Computed values

Q: What does transition-state theory on r2SCAN+rVV10 give for a single Mo adatom on Ta(110) with Mo in a quarter of its top layer (remark: not checked against measurements; the added element's arrangement is assumed)?
A: The k_hop per path along the easiest direction (T = 25 °C) is 7.2e-07 s⁻¹, the k_hop per path along the easiest direction (T = 100 °C) is 0.0040 s⁻¹, the k_hop per path along the easiest direction (T = 250 °C) is 74 s⁻¹ and the k_hop per path along the easiest direction (T = 400 °C) is 17000 s⁻¹.